Cl₆CrCs₂ in Fm-3m by DFT-HSE06 -> electronic band gap at the HSE06 level 1.41 eV
Ca₃NaSbTe₅ in Cm by DFT-HSE06 -> electronic band gap at the HSE06 level 1.90 eV
BaCa₂H₂Pb in P-3m1 by DFT-HSE06 -> electronic band gap at the HSE06 level 0.81 eV
rock-salt AgF in Fm-3m by DFT-HSE06 -> electronic band gap at the HSE06 level 1.36 eV; vs experiment: band gap = 2.8 eV (rocksalt, indirect)
IrSnAs in Pmn21 by DFT-HSE06 -> electronic band gap at the HSE06 level 0.19 eV
Na₄O₁₂OsTi₃ in Pc by DFT-HSE06 -> electronic band gap at the HSE06 level 1.50 eV
ISn₂ in P-3m1 by DFT-HSE06 -> electronic band gap at the HSE06 level 0.08 eV
PbGeO3 in Pm-3m by DFT-HSE06 -> electronic band gap at the HSE06 level 0.79 eV; vs experiment: PbGeO3 (phase not stated): optical gap = 3.94 eV (powder, nanostructure, flower-like microstructures of nanorods 100-300 nm wide, optical absorption edge)
TlCrSn2Se6 in C2/m by DFT-HSE06 -> electronic band gap at the HSE06 level 0.87 eV
antiperovskite Ca₃OPb in Pm-3m by DFT-HSE06 -> electronic band gap at the HSE06 level 0.39 eV
As₃AuSr₃Th in Pm-3m by DFT-HSE06 -> electronic band gap at the HSE06 level 1.16 eV
BK₂NaP₂ in C2/m by DFT-HSE06 -> electronic band gap at the HSE06 level 2.54 eV